## MgZn3Sb4 (P21), temperature: 900, bands: hse06, carriers: holes, doping: 19
r2SCAN's bands fitted to HSE06's (with spin-orbit coupling) results
E_CBM − E_VBM of the bands used (HSE06+SOC): 0.62 eV

## La2IrSi (Amm2)
Eliashberg theory (on r2SCAN's linear response, with PBEsol's spin-orbit correction) results
electronic heat capacity coefficient calculated with r2SCAN, after any correction for spin-orbit interaction: 14.83 mJ/(mol K²)
superconducting transition temperature from anisotropic Eliashberg theory in r2SCAN, including any correction for spin-orbit coupling: 4.9 K
dimensionless e-ph coupling constant: 0.97
isotropic Migdal–Eliashberg critical temperature: 4.8 K
relative width of the superconducting gap distribution on the Fermi surface in r2SCAN, with any spin-orbit coupling correction: 27 %
clean-limit λ_L (r2SCAN, SOC-corrected where applicable): 98 nm